DFT results

KCd4As3 (space group R-3m) / GGA-PBE / volumetric mass density 5.41 g/cm3 / formation energy ΔE$_{cp}$ relative to the most competing phases -24 meV atom⁻¹ / cohesive energy of the solid 1.85 eV/atom / density of states at the Fermi level 0.032 per eV per atom
sodium perrhenate (space group P3$_{1}$21) / r2SCAN meta-GGA / ΔH$_{f}$ -1.92 eV/atom [experimental value: NaReO4 (I41/a): formation enthalpy = -249.4 kcal/mol (298 K)]
KRuO$_{2}$ (space group C2/m) / r²SCAN+rVV10 (remark: the magnetic order is undecided) / magnetic moment 0.25 Bohr magnetons per atom
CaBiO$_{2}$Br (space group I4mm) / HSE06 hybrid DFT / computed energy band gap 3.25 eV
BaPr$_{2}$MnS$_{5}$ (space group I4/mcm) / HSE06 hybrid DFT (remark: 4f levels left out) / computed energy band gap 2.11 eV
PbThF6 (space group C2) / r²SCAN+rVV10 / computed energy band gap 5.72 eV
calcium hexafluorosilicate (space group P312), start: r²SCAN / G0W0@r²SCAN / minimum direct G0W0 band gap (r2SCAN starting point) 13.15 eV / G₀W₀/r²SCAN gap difference E$_{g}$(direct) − E$_{g}$(fundamental) 0.05 eV
V$_{6}$PdPt (space group Pm$\bar{3}$) / r2SCAN meta-GGA / ΔH$_{f}$ -0.33 eV/atom